Calculated properties

r2SCAN+rVV10 with independent particles and HSE06's gap run on cesium trifluorostannate (Pm-3m) finished: high-frequency dielectric constant ε∞ in the independent-particle approximation = 3.56, polarization anisotropy of the absorption onset = 0.00 eV, photovoltaic efficiency limit for an absorber thickness of 500 nm = 18.0 %, α(589 nm) = 0.00 per μm
r2SCAN with independent particles and HSE06's gap run on Sr2ZrTeO6 (R-3) finished: high-frequency dielectric constant ε∞ in the independent-particle approximation = 5.06, constringence = 10.4, polarization anisotropy of the absorption onset = 0.04 eV, photovoltaic efficiency limit for an absorber thickness of 500 nm = 5.9 %, α(589 nm) = 0.00 per μm
r2SCAN with independent particles and r2SCAN's gap run on Na2PdTe2 (sodium palladium telluride) (Cmc2_1), gap: own, wavelength: 2000, thickness: 500 finished: high-frequency dielectric constant ε∞ in the independent-particle approximation = 10.11
r2SCAN+rVV10 with independent particles and HSE06's gap run on niobium(IV) oxychloride (C2) finished: high-frequency dielectric constant ε∞ in the independent-particle approximation = 5.17, photovoltaic efficiency limit for an absorber thickness of 500 nm = 13.3 %, α(589 nm) = 1.34 per μm
r2SCAN with independent particles and HSE06's gap run on BiAuO2 (bismuth gold oxide) (P2_1/m), gap: HSE06, wavelength: 589, thickness: 500 finished: high-frequency dielectric constant ε∞ in the independent-particle approximation = 6.56
an independent-particle absorption spectrum (r2SCAN, shifted to HSE06's gap) run on KNaAu2H6 (potassium sodium gold hydride) (Cmme) finished: high-frequency dielectric constant ε∞ in the independent-particle approximation = 8.09, zero-frequency birefringence at the independent-particle level = 0.762, zero-frequency IPA refractive index n(0) = 2.84, polarization anisotropy of the absorption onset = 0.67 eV, calculated blueshift of the optical absorption onset from the electronic band gap = 0.08 eV
r2SCAN with independent particles and HSE06's gap run on ScSBr (Cmcm) finished: high-frequency dielectric constant ε∞ in the independent-particle approximation = 4.57, constringence = 11.7, polarization anisotropy of the absorption onset = 0.41 eV, α(589 nm) = 0.00 per μm
r2SCAN with independent particles and LDA's gap run on Ca2ZnH6 (calcium zinc hydride) (Fm-3m), gap: own, wavelength: 589, thickness: 500 finished: high-frequency dielectric constant ε∞ in the independent-particle approximation = 6.93
r2SCAN with independent particles and HSE06's gap run on double perovskite MoZnBa2O6 finished: high-frequency dielectric constant ε∞ in the independent-particle approximation = 5.05, constringence = 17.5, polarization anisotropy of the absorption onset = 0.00 eV, α(589 nm) = 0.00 per μm
r2SCAN+rVV10 with independent particles and HSE06's gap run on KNbS2 (potassium niobium sulfide) (P6_3/mmc) finished: high-frequency dielectric constant ε∞ in the independent-particle approximation = 10.13, polarization anisotropy of the absorption onset = 0.38 eV, photovoltaic efficiency limit for an absorber thickness of 500 nm = 23.4 %, α(589 nm) = 33.05 per μm
r2SCAN+rVV10 with independent particles and HSE06's gap run on NbI2Cl3 (P2_1), gap: HSE06, wavelength: 589, thickness: 500 finished: high-frequency dielectric constant ε∞ in the independent-particle approximation = 5.06
an independent-particle absorption spectrum (r2SCAN, shifted to HSE06's gap) run on CsCu3O2 (cesium copper oxide) (P-3m1) finished: high-frequency dielectric constant ε∞ in the independent-particle approximation = 4.14, zero-frequency birefringence at the independent-particle level = 0.319, zero-frequency IPA refractive index n(0) = 2.04, constringence = 9.1, polarization anisotropy of the absorption onset = 1.04 eV, calculated blueshift of the optical absorption onset from the electronic band gap = 0.15 eV